DFT results

- RhPI2 [P3m1]: LDA (VWN) computed band gap E_g 0.00 eV